DFT results

Compound & Symmetry & System & Theory & Result & experimental value \\
\hline
V₂NbCN₂ & No. 38 & cell parameters taken from NbMo₂CN₂ & r2SCAN & average DOS within approximately ±0.2 eV of the Fermi level 0.627 states/eV per atom; Drude plasma energy ħω_p averaged over directions 3.016 eV; ⟨ρλ⟩ (orientational average) 13.55 10⁻¹⁶ Ω m² & - \\
rocksalt magnesium selenide & No. 225 & biaxially strained by -3% in the (001) plane, cell otherwise fixed & QSGW & calculated smallest direct gap 4.954 eV & unstrained MgSe (zinc blende, F-43m): band gap = 4.05 eV (300 K) \\
AlYSi & No. 109 & - & PBEsol & average DOS within approximately ±0.2 eV of the Fermi level 0.126 states/eV per atom & - \\
GaCu₆Ge & No. 187 & - & HSE06 & ΔEf -0.08 eV per atom & - \\
V₅TiSb₂ & No. 115 & - & optB86b-vdW & ΔEf -0.23 eV per atom & - \\
NiRu₃Hf₂ & No. 166 & - & LDA & calculated band gap 0.00 eV & - \\
Cd₃BeS₂Se₂ & No. 160 & - & HSE06 & calculated smallest direct gap 0.908 eV & - \\
Rh₂NbMg & No. 123 & - & HSE06 & average DOS within approximately ±0.2 eV of the Fermi level 0.693 states/eV per atom; Fermi-surface average of vF 4.187 10⁵ m/s & - \\